Within DFT (PBEsol), TiNbSi4 [Amm2] (-3% uniaxial strain along [001]) is found to have a volume of 14.0 Å^3/atom.